Computed values

According to HSE06 on r²SCAN geometries, a Ga atom (bonded to 4 O; 3.13 Å from the defect) at an O vacancy (charge 0; the missing O was bonded to 2 In and 1 Ga; nearest metals In at 2.4 Å, In at 2.5 Å, Ga at 3.1 Å, Ga at 3.4 Å and In at 3.5 Å) in a-InGaZnO₄ (low density, 5.24 g/cc) (remark: such values missed their lab check; a learned potential made the glass; the sign means little, as η is near 1) has a quadrupole coupling C_Q of ⁷¹Ga of -15.2 MHz.